Calculated properties

Fe in an interstitial position in cubic BAs (q = +1, 3 unpaired spins) was studied in r2SCAN (remark: rough, as its electronic state depends on the k-points), where its on-site force constant of Fe (softest direction) equals 8.8 eV/Å², its on-site force constant of Fe (intermediate direction) equals 8.8 eV/Å² and its on-site force constant of Fe (stiffest direction) equals 14.8 eV/Å².